Simulation summary

Q: What does r2SCAN give for TaMnP (space group P-62m)?
A: The shortest Mn–P bond length is 2.35 Å and the shortest Ta–P bond length is 2.58 Å.

Task: estimate the r2SCAN result for Ca8Cu2Ga (space group #8).
Answer: Fermi-level DOS projected onto Ca 3d orbitals (per eV per Ca atom) 0.47, Fermi-level DOS projected onto Cu 3d orbitals (per eV per Cu atom) 0.034, Fermi-level DOS projected onto Ga 4s orbitals (per eV per Ga atom) 0.016 and Fermi-level DOS projected onto Ga 4p orbitals (per eV per Ga atom) 0.70

Task: estimate the r2SCAN result for Fe4Ni5Pt3 (space group P-1).
Answer: abs(m_spin) on Fe (SOC) 3.14 Bohr magnetons, abs(m_spin) on Ni (SOC) 0.80 Bohr magnetons, abs(m_spin) on Pt (SOC) 0.37 Bohr magnetons and net spin magnetisation including spin-orbit coupling 16.84 μB per formula unit

Task: estimate the r²SCAN+rVV10 result for RbSbH2Br8 (space group P-1).
Answer: EFG tensor eigenvalue V_zz for Rb -4.36 ×10²¹ V/m², (V_xx − V_yy)/V_zz at the Rb site 0.68, magnitude of C_Q(Rb) 14.1 MHz, highest nuclear quadrupole resonance frequency of rubidium 7.56 MHz, EFG tensor eigenvalue V_zz for Sb 2.72 ×10²¹ V/m² and (V_xx − V_yy)/V_zz at the Sb site 0.52